{"formula": "MnFe₂", "sg": "Cmcm", "xc": "PET-OMat-S (machine-learned potential)", "ΔEf [eV per atom]": 0.04}
{"formula": "SnFe₂La", "sg": "P6₃/mmc", "xc": "DFT (LDA)", "ΔEf [eV per atom]": -0.12}
{"formula": "Ga4NPAs2", "sg": "I-42m", "xc": "DFT-PBEsol", "ΔEf [eV per atom]": -0.23}
{"formula": "Hf3ZrRu4", "sg": "C2/m", "xc": "PET-OMAD-S (machine-learned potential)", "ΔEf [eV per atom]": -0.74}
{"formula": "Re₄Ta₃Si", "sg": "Pmmm", "xc": "PET-OMat-S (machine-learned potential)", "ΔEf [eV per atom]": -0.32}
{"formula": "PbPdPt2O6", "sg": "Cmmm", "xc": "DFT-r2SCAN", "ΔEf [eV per atom]": -0.77}
{"formula": "NbTaSc", "sg": "P3m1", "xc": "DFT-HSE06", "remark": "doubtful: it includes the strain energy of another functional's geometry", "ΔEf [eV per atom]": 0.17}
{"formula": "PbCd4Se2Te3", "sg": "I-4m2", "xc": "DFT-PBEsol", "ΔEf [eV per atom]": -0.36}
{"formula": "SnPt3Se8", "sg": "C2/m", "xc": "r²SCAN+rVV10", "remark": "doubtful: it includes the strain energy of another functional's geometry", "ΔEf [eV per atom]": -0.46}
{"formula": "V4Nb2MoWSe16", "sg": "Amm2", "xc": "rVV10", "ΔEf [eV per atom]": -0.65}
{"formula": "CaAgZnSi2", "sg": "F222", "case": "F222 order", "xc": "SevenNet-l3i5 (machine-learned potential)", "ΔEf [eV per atom]": -0.31}
{"formula": "Co₂La₂CSi₂", "sg": "C2/m", "xc": "BEEF-vdW", "remark": "doubtful: it includes the strain energy of another functional's geometry", "ΔEf [eV per atom]": -0.57}
{"formula": "C₆H₆In₂F₂O₄", "sg": "P1̄", "xc": "rVV10", "ΔEf [eV per atom]": -0.73}
{"formula": "Sc₆P₂SbAs₃", "sg": "Cm", "xc": "DFT-PBEsol", "ΔEf [eV per atom]": -1.36}
{"formula": "YPd2Al", "sg": "P63/mmc", "xc": "BLYP", "ΔEf [eV per atom]": -1.01}
{"formula": "GaAuZr", "sg": "P6̄m2", "xc": "DFT-PBEsol", "ΔEf [eV per atom]": -0.67}